Calculated properties

1. monoclinic Al2Pd2O7 [C2/m]: r2SCAN K_0 88 GPa
2. orthorhombic GeTeSe [I2_12_12_1]: r2SCAN+rVV10 K_0 20 GPa